Simulation summary

We ran LAK on r²SCAN geometries on InP (F-43m) with Mg on 3.12% of the In sites (6.1×10²⁰ cm⁻³) (periodic array of neutral dopants, at the undoped r2SCAN+rVV10 lattice, no spin-orbit coupling) (remark: the same calculation in HSE06 missed its lab check) and found that its calculated energy gap change due to doping, between the band edges of host character is 0.043 eV. When InP (F-43m) with Sn on 3.7% of the In sites (7.3×10²⁰ cm⁻³) (periodic array of neutral dopants, at the undoped r2SCAN+rVV10 lattice, no spin-orbit coupling) is calculated with HSE06 on r²SCAN geometries (remark: this method missed its lab check), the calculated energy gap change due to doping, between the band edges of host character is -0.186 eV. When GaAs (F-43m) with S on 3.7% of the As sites (8.1×10²⁰ cm⁻³) (periodic array of neutral dopants, at the undoped r2SCAN lattice, no spin-orbit coupling) is calculated with HSE06 on r²SCAN geometries (remark: this method missed its lab check), the calculated energy gap change due to doping, between the band edges of host character is -0.216 eV. When SnO2 (space group P42/mnm) with 3.12% of the Sn atoms replaced by Ta (8.6×10²⁰ cm⁻³) (neutral dopants in a periodic supercell, undoped r2SCAN lattice parameters, without SOC) is calculated with TASK on r²SCAN geometries (remark: the same calculation in HSE06 missed its lab check), the calculated energy gap change due to doping, between the band edges of host character is 0.075 eV. We ran HSE06 on r²SCAN geometries on the P-4m2 phase of Si3Ge with arsenic substituted for 6.25% of its germanium atoms (7.5×10²⁰ dopants per cm³) (ordered alloy, periodically repeated neutral dopants, lattice constants fixed at the undoped r2SCAN values, no SOC) (remark: this method missed its lab check) and found that its calculated energy gap change due to doping, between the band edges of host character is -0.091 eV. When GaAs (space group F-43m) doped with 6.9×10²⁰ cm⁻³ Bi occupying 3.12% of the As sublattice (neutral dopants in a periodic supercell, undoped r2SCAN lattice parameters, without SOC) is calculated with TASK on r²SCAN geometries (remark: the same calculation in HSE06 missed its lab check), the calculated energy gap change due to doping, between the band edges of host character is -0.093 eV. When SnO2 (P42/mnm) with F on 1.04% of the O sites (5.7×10²⁰ cm⁻³) (periodic array of neutral dopants, at the undoped r2SCAN lattice, no spin-orbit coupling) is calculated with TASK on r²SCAN geometries (remark: the same calculation in HSE06 missed its lab check), the calculated energy gap change due to doping, between the band edges of host character is -0.044 eV. When Ta-doped 2H-MoSe2 (P63/mmc) with 3.12% of Mo sites substituted (5.0×10²⁰ cm⁻³) (bulk layered host at its undoped r2SCAN+rVV10 lattice constants, regularly spaced neutral dopants, without spin-orbit effects) is calculated with r²SCAN on r²SCAN+rVV10 geometries (remark: the same calculation in HSE06 missed its lab check), the calculated energy gap change due to doping, between the band edges of host character is -0.025 eV. When the monoclinic β polymorph of Ga2O3 (C2/m) with O-site Se doping (site fraction 2.78%, dopant density 1.6×10²¹/cm³) (periodic array of neutral dopants, site beside 3 Ga (1 of them tetrahedral), at the undoped r2SCAN lattice, no spin-orbit coupling) is calculated with DFT (r2SCAN) (remark: the same calculation in HSE06 missed its lab check; other states lie between the host-like edges), the calculated energy gap change due to doping, between the band edges of host character is 0.263 eV. When crystalline InGaZnO4 (R3m) containing 7.7×10²⁰ cm⁻³ of substitutional Sb on 6.25% of the Zn positions (crystal with separate Ga and Zn layers, neutral dopants in a periodic supercell, undoped r2SCAN lattice parameters, Cs site symmetry, without SOC) is calculated with DFT (r2SCAN) (remark: the same calculation in HSE06 missed its lab check), the calculated energy gap change due to doping, between the band edges of host character is 0.461 eV. When GaN (P63mc) with Be on 6.25% of the Ga sites (2.7×10²¹ cm⁻³) (periodic array of neutral dopants, at the undoped r2SCAN lattice, no spin-orbit coupling) is calculated with HSE06 on r²SCAN geometries (remark: this method missed its lab check), the calculated energy gap change due to doping, between the band edges of host character is -0.104 eV. We ran DFT (r2SCAN) on heavily zirconium-doped ZnO (P63mc, 6.25% of the zinc replaced, 2.6×10²¹ dopant atoms/cm³) (neutral dopants in a periodic supercell, undoped r2SCAN lattice parameters, without SOC) (remark: the same calculation in HSE06 missed its lab check) and found that its calculated energy gap change due to doping, between the band edges of host character is -0.156 eV. When heavily Hf-doped ZnO (P6₃mc) at a doping level of 5.9×10²⁰ cm⁻³ (1.39% of Zn replaced) (neutral dopants in a periodic supercell, undoped r2SCAN lattice parameters, without SOC) is calculated with LAK on r²SCAN geometries (remark: the same calculation in HSE06 missed its lab check), the calculated energy gap change due to doping, between the band edges of host character is -0.020 eV. We ran DFT (r2SCAN) on heavily doped Ge (Fd-3m) with P substituting for 0.463% of the host atoms (2.0×10²⁰ cm⁻³) (periodic arrangement of neutral dopant atoms, undoped bulk r2SCAN cell dimensions, without spin-orbit coupling, E_CBM evaluated at L) (remark: the same calculation in HSE06 missed its lab check; the band edge that is followed isn't the host's outermost in this method) and found that its calculated energy gap change due to doping, between the band edges of host character is -0.015 eV. When B-substituted 4H-SiC (P63mc, dopant concentration 7.6×10²⁰ cm⁻³, 1.56% of Si positions) (neutral dopants periodically arranged on hexagonal sites (4 C neighbors, symmetry 3m), undoped lattice constants from r2SCAN, SOC omitted) is calculated with HSE06 on r²SCAN geometries (remark: this method missed its lab check; another form is close in energy, and other methods may prefer it), the calculated energy gap change due to doping, between the band edges of host character is -0.078 eV. We ran TASK on r²SCAN geometries on Te-substituted 4H-SiC (P63mc, dopant concentration 3.8×10²⁰ cm⁻³, 0.781% of Si positions) (neutral dopants periodically arranged on hexagonal sites (4 C neighbors, symmetry 3m), undoped lattice constants from r2SCAN, SOC omitted) (remark: not checked against measurements; another form is close in energy, and other methods may prefer it; other states lie between the host-like edges) and found that its calculated energy gap change due to doping, between the band edges of host character is 0.015 eV. We ran DFT (r2SCAN) on F-43m InP with [Ge_P] = 1.2×10²¹ cm⁻³ (6.25% of P sites) (neutral dopants in a periodic supercell, lattice constants fixed at the undoped r2SCAN+rVV10 values, without SOC) (remark: the same calculation in HSE06 missed its lab check) and found that its calculated energy gap change due to doping, between the band edges of host character is -0.137 eV. When the monoclinic β polymorph of Ga2O3 (C2/m) with O-site Br doping (site fraction 5.56%, dopant density 3.2×10²¹/cm³) (periodic array of neutral dopants, site beside 3 Ga (1 of them tetrahedral), at the undoped r2SCAN lattice, no spin-orbit coupling) is calculated with LAK on r²SCAN geometries (remark: the same calculation in HSE06 missed its lab check; forms that distort the whole host were lower), the calculated energy gap change due to doping, between the band edges of host character is -0.232 eV. When R3m-phase InGaZnO4 doped on the O site at F/(F + O) = 6.25 at.% (3.1×10²¹ F atoms/cm³) (crystal with Ga and Zn in separate layers, periodic array of neutral dopants, site beside 1 Ga and 3 Zn, at the undoped r2SCAN lattice, site symmetry 3m, no spin-orbit coupling) is calculated with DFT (r2SCAN) (remark: the same calculation in HSE06 missed its lab check; another form is close in energy, and other methods may prefer it), the calculated energy gap change due to doping, between the band edges of host character is 0.086 eV. When InP (space group F-43m) doped with 3.1×10²⁰ cm⁻³ Bi occupying 1.56% of the P sublattice (neutral dopants in a periodic supercell, lattice constants fixed at the undoped r2SCAN+rVV10 values, without SOC) is calculated with TASK on r²SCAN geometries (remark: the same calculation in HSE06 missed its lab check), the calculated energy gap change due to doping, between the band edges of host character is -0.087 eV. We ran TASK on r²SCAN geometries on InGaZnO4 (R3m) with Ti on 6.25% of the Ga sites (7.7×10²⁰ cm⁻³) (crystal with Ga and Zn in separate layers, periodic array of neutral dopants, at the undoped r2SCAN lattice, no spin-orbit coupling) (remark: the same calculation in HSE06 missed its lab check; dopant states pin the Fermi level, so the carrier count is an estimate) and found that its calculated energy gap change due to doping, between the band edges of host character is 0.050 eV. When GaAs (space group F-43m) doped with 6.9×10²⁰ cm⁻³ Be occupying 3.12% of the Ga sublattice (neutral dopants in a periodic supercell, undoped r2SCAN lattice parameters, without SOC) is calculated with TASK on r²SCAN geometries (remark: the same calculation in HSE06 missed its lab check), the calculated energy gap change due to doping, between the band edges of host character is 0.020 eV. When GaN (P63mc) with Se on 2.78% of the N sites (1.2×10²¹ cm⁻³) (periodic array of neutral dopants, at the undoped r2SCAN lattice, no spin-orbit coupling) is calculated with TASK on r²SCAN geometries (remark: the same calculation in HSE06 missed its lab check), the calculated energy gap change due to doping, between the band edges of host character is -0.053 eV. We ran DFT (r2SCAN) on Ia-3 In2O3 containing 1.9×10²¹ Ta atoms/cm³ in place of 6.25% of the In atoms (neutral dopant in a periodic supercell, site coordinated by 6 O, undoped r2SCAN lattice parameters, site symmetry 2, without SOC) (remark: the same calculation in HSE06 missed its lab check; another form is close in energy, and other methods may prefer it; its carriers just fill a band of the ordered array, and might be free in a random alloy) and found that its calculated energy gap change due to doping, between the band edges of host character is 0.170 eV.